Simulation summary

Ti(CH3)2(ads) → Ti(CH2)(CH3)(ads) + H(ads) on Si-terminated C54-phase TiSi2(111) by rev-vdW-DF2 (remark: this method puts whole depositions too far uphill) → reaction energy relative to isolated adsorbed species, without coadsorbate interactions -0.06 eV
Co solute at the Σ9 (114)[1-10] STGB in bcc W, sitting substitutionally on W positions, solute excess counted as 2.35 solute atoms per nm² by LDA + Landauer transport (remark: the same calculation in r2SCAN missed its lab check on pure metals' clean boundaries; the functionals differ widely on the added resistance; what a magnetic solute adds depends strongly on the functional; the functionals differ on the solute's moment; may not be converged; its magnetic state is unsure) → RA_↑ 2.55 fΩ m², RA_↓ 2.55 fΩ m²